DFT results

Task: estimate the mBJ result for baddeleyite-type HfO₂ (ε_biax = -1.5% in the (001) plane).
Answer: electron effective mass 1.37 electron masses